Calculated properties

r²SCAN run on orthorhombic palladium monogermanide finished: λ⟨ω²⟩ = 75 meV², ω_log (r2SCAN, with any SOC correction) = 13.1 meV
r²SCAN run on ε-Cu3Sn (#59) finished: λ⟨ω²⟩ = 61 meV², ω_log (r2SCAN) = 12.3 meV